Computed values

| Formula | Space group | Case | Theory | Remark | Equilibrium activation energy of diffusion as an interstitial, from its most stable site (Ti-rich) [eV] | Equilibrium activation energy of diffusion as an interstitial, from its most stable site (Si-rich) [eV] |
|---|---|---|---|---|---|---|
| TiSi2 | Cmcm | dissolved Co, rich limits set by the pure elements or spontaneous vacancies, ignoring other compounds | optB86b-vdW on r2SCAN geometries | not checked against measurements | 4.15 | 3.47 |